Simulation summary

compound, symmetry, case, functional, remark, result, experiment
AlAsIn2Sb2(11-20) slab, P3m1, film 9.0 angstroms in thickness, PBE, -, average nearest-neighbor distance 2.679 Å; extent of the slab's atomic coordinates along the surface normal 7.784 Å; shortest interatomic distance 2.494 Å, -
Ge3Si3N8, C2, "neutral N vacancy (site 4 of 4), 28-atom cell, from the pure elements", PET-OMat-S (machine-learned potential), -, E_f 2.86 eV, -
LaRu2Si2, I4/mmm, "Sb dopant on a Si site, 10% Sb-doped", PBEsol, -, "lattice parameter a 4.219 Å; c lattice constant 9.980 Å; ⟨d_NN⟩ (dopant site, 4-fold coordination) 2.557 Å; ΔV_atom/V_atom 2.356 %", -
MnP-type GePd(010) slab, -, film 3.6 angstroms in thickness, PBE, -, average nearest-neighbor distance 2.546 Å; extent of the slab's atomic coordinates along the surface normal 2.689 Å; shortest interatomic distance 2.546 Å, -
LuORbS(11-20) slab, R3m, film 5.5 angstroms in thickness, HSE06@PBE, -, E_vac − E_VBM 4.97 eV, -
GaInN4Sc2(110) slab, P4/mmm, film 11.2 angstroms in thickness, PBEsol, -, E_vac − E_VBM 4.07 eV, -
zinc-blende AsIn, -, -, PBE, doubtful, "longitudinal sound velocity v_l (polycrystalline) 3.846 km/s; speed of sound (shear waves, polycrystal) 2.050 km/s; Θ_D (elastic) 219.5 K", "longitudinal speed of sound 4.2 km/s, transverse speed of sound 2.35 km/s, Debye temperature 251 K (zincblende, calorimetric, low-temperature limit)"
baddeleyite (O2Zr), -, "La dopant on a Zr site, substitution level 1/8", mBJ, -, net spin magnetisation per cell 1 μB; largest single-site spin moment (m_max) 0.435 μB, -
Cd4MgSTe4(010) slab, Cm, film 6.9 angstroms in thickness, MACE-MPA-0 (machine-learned potential), -, E_surf 0.22 J m⁻², -
YIr2Si2, I4/mmm, "neutral Si-on-Ir antisite, 25-atom cell", r2SCAN, -, electronic DOS in a window of about ±0.4 eV centered on the Fermi energy 0.323 states/eV per atom, -
CaSb2Zn2, P-3m1, "neutral Ca-site vacancy, 30 atoms per supercell, pure elements as reference", PET-OMAD-S (machine-learned potential), -, E_f 3.13 eV, -
GaInO3, Cm, -, PBE, -, calculated electronic band gap 1.49 eV, "GaInO3 (β-Ga2O3 type, C2/m): band gap 3.3 eV (approximate)"
Si5Sn, P21/m, "neutral Sn-site vacancy, 24-atom host supercell, Sn-rich regime", r2SCAN, -, E_f 3.64 eV, -
nickeline (AsNi), -, "(11-20)-oriented surface, film 9.1 angstroms in thickness", PBE, -, WF 4.85 eV, -
HfNbO4(001) slab, P21/c, film 10.6 angstroms in thickness, BLYP, -, conduction band minimum below the vacuum level 3.35 eV, -
SnSi2Ge3, Pmn21, -, PET-OMAD-S (machine-learned potential), -, lowest q = 0 optical phonon frequency ν_opt (minus sign if imaginary) 38.44 cm^-1, -
Mo4S3Se5, Cm, "2D sheet, 2-layer", PBE+D3(BJ), -, directional harmonic mean hole mass ⟨1/m_h*⟩⁻¹ 1.210 mₑ, -
CdMgO2, P4/mmm, -, PBE, -, mean atomic volume 12.1 Å^3/atom, -
BInN2, P-4m2, "Pb dopant on an In site, substitution level 1/8", PBE, -, "lattice parameter a 2.954 Å; c lattice constant 4.745 Å; ⟨d_NN⟩ (dopant site, 4-fold coordination) 2.259 Å; ΔV_atom/V_atom 1.620 %", -
CoCu(100) slab, C2/m, film 16.2 angstroms in thickness, PBEsol, -, WF 4.97 eV, -
Te2Zr, C2/m, -, LDA, -, mean atomic volume 28.6 Å^3/atom, -
GeSc2Se2Te2(010) slab, Imm2, film 11.4 angstroms in thickness, PBEsol, -, average nearest-neighbor distance 2.666 Å; extent of the slab's atomic coordinates along the surface normal 9.023 Å; shortest interatomic distance 2.583 Å, -
Pt2SSe2Te, Cm, "P substituting for S, 1 in 6", PBEsol, -, substitutional energy 0.14 eV, -
clinocervantite (O2Sb), -, "(001)-oriented surface, film 9.2 angstroms in thickness", PBEsol, -, average nearest-neighbor distance 1.968 Å; extent of the slab's atomic coordinates along the surface normal 8.608 Å; shortest interatomic distance 1.918 Å, -
As4Fe(001) slab, C2/c, film 14.8 angstroms in thickness, PBEsol, doubtful, WF 4.90 eV, -
Sc2InGaSi4O14, C2, -, HSEsol, doubtful: it includes the strain energy of another functional's geometry, enthalpy of mixing ΔH_mix from the C2 end members ScInSi2O7 and ScGaSi2O7 7.501 meV atom⁻¹, -
AlLi2O4V, Pmmn, "neutral antisite vanadium on the Li sublattice, supercell size: 32 atoms", PBEsol, -, net spin magnetisation per cell 10 μB; largest single-site spin moment (m_max) 1.596 μB, -
Sr3CrN3, P63/m, "(0001) surface, 10.5 Å film", PET-OMat-S (machine-learned potential), -, E_surf 0.46 J m⁻², -
HfRe2, P63/mmc, "neutral Re-on-Hf antisite, 36-atom cell", PBEsol, -, electronic DOS in a window of about ±0.4 eV centered on the Fermi energy 0.855 states/eV per atom, -
defect chalcopyrite CdGa2Se4, I-4, "Bi substituting for Cd, 1 in 5", vdW-DF2, -, net spin magnetisation per cell 0.926 μB; largest single-site spin moment (m_max) 0.394 μB, -
Fe3NiP2(100) slab, Pmn21, film 5.3 angstroms in thickness, WC, -, WF 4.54 eV, -
InScZnO4, R3m, "neutral F interstitial, 28-atom cell", PBEsol, "doubtful: the moment doesn't fit the electron count, so bands are partly filled on this k-mesh", net spin magnetisation per cell 0.556 μB; largest single-site spin moment (m_max) 0.034 μB, -